| Crystal | Space group | System | Theory | Remark | Defect formation enthalpy ΔH_f [eV] |
|---|---|---|---|---|---|
| Re2Mo2S7Se | Pm | neutral sulfur vacancy (site 1 of 7), 24-atom cell, from the pure elements | HSE06+D3(BJ) | doubtful: it includes the strain energy of another functional's geometry | 2.06 |
| Zr3NbAl2C2 | P3m1 | neutral Nb-on-Zr antisite (site 1 of 3), 32-atom cell, from the pure elements | HSE06 | doubtful: it includes the strain energy of another functional's geometry | 0.38 |
| In3Ag3Ni4 | P-3m1 | neutral silver vacancy (11-fold site), 30-atom cell, from the pure elements | TM | doubtful: it includes the strain energy of another functional's geometry | 1.42 |
| Nb5Zr3C4N4 | P1 | neutral antisite carbon on the nitrogen sublattice (site 2 of 4), 32-atom cell, from the pure elements | PBEsol | - | 1.93 |
| Al2Ga2AsSb3 | Pmm2 | neutral antisite antimony on the arsenic sublattice, 32-atom cell, from the pure elements | HSE06 | doubtful: it includes the strain energy of another functional's geometry | 0.48 |
| HfCu4Zn | F-43m | neutral Hf-on-Cu antisite, 24-atom cell, from the pure elements | GAM | doubtful: it includes the strain energy of another functional's geometry | 3.05 |
| Mo6PtAl | P-4m2 | neutral Pt vacancy, 32-atom cell, from the pure elements | PBEsol | - | 3.65 |
| Ga5Co | I4/mcm | neutral cobalt vacancy, 24-atom cell, Co-rich | PET-OMat-S (machine-learned potential) | - | 1.62 |
| Hf3CN2 | P-1 | neutral Hf vacancy (site 1 of 4), 24-atom cell, from the pure elements | PBEsol | - | 4.56 |
| Sn12ScLa3 | P4/mmm | neutral interstitial nitrogen, 32-atom cell, from the pure elements | PBEsol | - | 0.19 |
| Au15Pt | P-6m2 | neutral antisite platinum on the gold sublattice (site 5 of 5), 32-atom cell, Pt-rich | PET-OMat-S (machine-learned potential) | - | 0.10 |
| Ga6InP2As5 | Imm2 | neutral interstitial copper, 28-atom cell, from the pure elements | PBEsol | - | 1.81 |
| AlGa2InP4 | P3m1 | neutral gallium vacancy (site 1 of 2), 32-atom cell, from the pure elements | PBEsol | doubtful | 4.20 |
| Hg4CdMg2Te7 | Cm | neutral tellurium interstitial, 42-atom cell, from the pure elements | PBEsol | - | 1.18 |
| ZnNi6Mn | P4/mmm | neutral nickel vacancy (site 2 of 2), 32-atom cell, from the pure elements | r²SCAN | - | 1.72 |
| SnSi5C6 | Pmm2 | neutral O interstitial, 48-atom cell, from the pure elements | r²SCAN | - | 0.07 |
| Rh6SrGe3Si | P-6m2 | neutral germanium vacancy, 33-atom cell, from the pure elements | PBEsol | - | 3.76 |
| SnPdSe4 | - | neutral antisite selenium on the tin sublattice in a sheet, 36-atom cell, from the pure elements | PBEsol | - | 1.47 |
| Cd3SeTe2 | Cm | neutral selenium vacancy (site 2 of 2), 36-atom cell, from the pure elements | PET-OMat-S+D3(BJ) (machine-learned potential) | - | 2.63 |
| CuAg5Sc6 | Immm | neutral silver vacancy (next to 6 Ag and 8 Sc), 24-atom cell, from the pure elements | vdW-DF | doubtful: it includes the strain energy of another functional's geometry | 1.35 |
| In4Ga4S3Se5 | P3m1 | neutral Se vacancy (site 1 of 5), 48-atom cell, from the pure elements | r2SCAN+D3(BJ) | - | 2.00 |
| Ta3V4Sn | P4/mmm | neutral V-on-Ta antisite (site 1 of 3), 32-atom cell, from the pure elements | SevenNet-l3i5 (machine-learned potential) | - | -0.20 |
| WMo9Ge6 | C2 | neutral N interstitial, 32-atom cell, from the pure elements | PET-OMAD-S (machine-learned potential) | - | 1.00 |
| AlCuAg2Sc4 | R-3m | neutral antisite copper on the aluminum sublattice, 32-atom cell, from the pure elements | HSE06 | doubtful: it includes the strain energy of another functional's geometry | 0.61 |
| Pt6CoMn | P4/mmm | neutral antisite cobalt on the platinum sublattice (next to 4 Co and 8 Pt), 32-atom cell, from the pure elements | r²SCAN | not the ground state | -0.01 |
| Mg6GaO8 | Fm-3m | neutral Mg interstitial, 30-atom cell, from the pure elements | LDA | doubtful: it includes the strain energy of another functional's geometry | -8.46 |
| GaPd2Mg | Fm-3m | neutral gallium vacancy, 32-atom cell, from the pure elements | r²SCAN | - | 2.06 |
| IrCa2Si | R3m | neutral iridium vacancy, 28-atom cell, from the pure elements | LDA | doubtful: it includes the strain energy of another functional's geometry | 2.27 |
| La2Se3 | P21/m | neutral La interstitial, 30-atom cell, Se-rich | LDA | doubtful: it includes the strain energy of another functional's geometry | 3.53 |
| Nb3WAl2C2 | P3m1 | neutral Al vacancy (next to 6 Al and 6 Nb), 32-atom cell, from the pure elements | MACE-MPA-0 (machine-learned potential) | - | 2.49 |
| SnPb3S4 | P-1 | neutral sulfur vacancy (next to 4 Pb and 2 Sn), 32-atom cell, from the pure elements | r2SCAN+SOC | doubtful: it includes the strain energy of another functional's geometry | 1.85 |
| Cs2GeSe4 | P-1 | neutral cesium vacancy (site 1 of 2), 28-atom cell, from the pure elements | PET-OMAD-S+D3(BJ) (machine-learned potential) | - | 3.64 |